In1 S1 Te1 in P2₁/c, monoclinic | strained cells' levels (r2SCAN, without spin-orbit coupling) | deformation potential Ξ of the conduction band: 4.1 eV